Calculated properties

crystal; symmetry; case; theory; remark; result
Pd6AlSn2; P-62m; (10-10) surface, 6.1 Å film; DFT (PBEsol); doubtful; work function 4.7 eV
AuAsTe; C2/m, #12; -; TM; -; density of states within about 0.2 eV of the Fermi level 0.275 states/eV per atom
Y3Au4Ga2; C2/m, #12; (110) slab, 8.2 Å film; hybrid DFT (HSE06); -; density of states within about 0.2 eV of the Fermi level 0.465 states/eV per atom
Ga4SiO8; C2/m; (001) surface, 15.1 Å film; PBEsol+D3(BJ); -; computed smallest direct gap 1.230 eV